Within HSE06+D3, Sr2SBr2 (space group R-3m) is found to have a calculated smallest direct gap of 5.161 eV.